We ran DFT (PBEsol) on a neutral As vacancy in Li3As in P63/mmc (24-atom cell, As-rich) and found that its formation enthalpy is 3.48 eV. We ran DFT (PBEsol) on a neutral vacant Ag site (site 2 of 3) in PtAg5 in P4/mmm (platinum-rich, 24 atoms/cell) and found that its formation enthalpy is 0.98 eV. When a neutral Ga vacancy in Ru4Zn2GaGe in P4/mmm (32-atom cell, from the pure elements) is calculated with MS1 (remark: doubtful: it includes the strain energy of another functional's geometry), the formation enthalpy is 4.25 eV. When neutral O at an interstitial site in Sc10Ga3Bi3 in P-62m (32-atom supercell, referenced to the pure elements) is calculated with r²SCAN+rVV10, the formation enthalpy is -6.11 eV.